Compound; Case; Method; Average DOS within approximately ±0.2 eV of the Fermi level [states/eV per atom]; Mean magnitude of the group velocity on the Fermi surface [10⁵ m/s]; Free-carrier plasma energy averaged over all directions [eV]; Intraband plasma energy for polarisation parallel to the basal plane [eV]; Drude plasma energy ħω_p along the c axis [eV]; (ρλ)_avg over directions [10⁻¹⁶ Ω m²]
NiAs-type SnIr; +1.6% biaxial strain in the (0001) plane; PBEsol; 0.460; 6.890; 6.162; 6.655; 5.035; 10.89